Calculated properties

| compound | system | method | remark | Hf–O bond length of the newly formed bond in the product [Å] | C–Ti bond length of the newly formed bond in the product [Å] |
|---|---|---|---|---|---|
| a-TiO2 slab with 4.1 surface OH per nm² | reaction HfCp2Me2 → Hf(C5H5)2Me* + Me* (HfCp2Me2 = bis(cyclopentadienyl)dimethylhafnium), 1.46 nm² supercell | r²SCAN+rVV10 | one patch of a glass that a learned potential made | 2.07 | 2.08 |